Computed values

tetragonal Ti$_5$VSb$_2$ in P$\bar{4}$m2 / r2SCAN / mean Bader charge (Ti): 0.69 e / mean Bader charge (V): 0.04 e / mean Bader charge (Sb): -1.76 e